Ho1 Tb2 Te6 Tl3 [#12]; r2SCAN+rVV10 (remark: 4f levels left out); theoretical electronic band gap: 0.73 eV
C20H18Br2O4 [#2]; HSE06; theoretical electronic band gap: 3.66 eV